First-principles data

crystal  symmetry  system  functional  remark  result
UOS  P4/nmm, tetragonal  -  r2SCAN  doubtful  density of states within about 0.2 eV of the Fermi level 0.169 states/eV per atom; spin polarisation near the Fermi level 81.59 %
Ti2SnN  R3m, rhombohedral  (11-20) surface plane, slab thickness = 4.6 Å  HSE06  -  density of states within about 0.2 eV of the Fermi level 0.444 states/eV per atom
FeCoSi  Pnma, orthorhombic  (010) surface plane, slab thickness = 3.7 Å  r2SCAN  -  density of states within about 0.2 eV of the Fermi level 0.615 states/eV per atom; spin polarisation near the Fermi level -52.46 %; largest spin moment on one atom 2.778 μB
CaAuAl  P-62m, hexagonal  (10-10) surface plane, slab thickness = 18.5 Å  PBEsol  -  density of states within about 0.2 eV of the Fermi level 0.518 states/eV per atom
Sc2AsSb  R-3m  -  r2SCAN  -  density of states within about 0.2 eV of the Fermi level 0.151 states/eV per atom; mean Fermi velocity 6.665 10⁵ m/s
LaRhSiN  P4/nmm  (100) surface, 4.0 Å film  PBEsol  -  density of states within about 0.2 eV of the Fermi level 0.523 states/eV per atom
InBSb2  P3m1, trigonal  (11-20) surface plane, slab thickness = 6.1 Å  PBEsol  -  density of states within about 0.2 eV of the Fermi level 0.195 states/eV per atom
PdTl2  I4/mcm  (101) surface, 8.7 Å film  PBEsol  -  density of states within about 0.2 eV of the Fermi level 0.533 states/eV per atom
CaIrGaAl  C2/m, monoclinic  (001) surface plane, slab thickness = 14.2 Å  PBEsol  -  density of states within about 0.2 eV of the Fermi level 0.501 states/eV per atom
Au2In  -  slab model of the (101) surface, thickness ≈ 9 Å, Bi substituted for the outermost In  optB88-vdW  -  density of states within about 0.2 eV of the Fermi level 0.388 states/eV per atom
YCo2Ga2  I4/mmm, tetragonal  -  LDA  -  density of states within about 0.2 eV of the Fermi level 0.594 states/eV per atom
RuCo3  P-3m1, trigonal  (10-10) surface plane, slab thickness = 11.1 Å  mBEEF  -  density of states within about 0.2 eV of the Fermi level 0.881 states/eV per atom; spin polarisation near the Fermi level -42.83 %; largest spin moment on one atom 2.004 μB